DFT results

Within PW91, Pd2GeBi (Cm) is found to have a density of states within about 0.2 eV of the Fermi level of 0.353 states/eV per atom.